Calculated properties

Nb substituting for Mo in Mo3S4 (R-3) (1 in 12) was studied in r2SCAN-L (remark: doubtful: it includes the strain energy of another functional's geometry), where its energy of substitution equals -0.74 eV.

Within MGGAC, a Cl dopant on a Ru site in C54 RuAl₂ (site fraction 1/8) is found to have a total spin magnetic moment of the cell of 0.948 μ_B and a highest spin moment of any atom of 0.152 μ_B.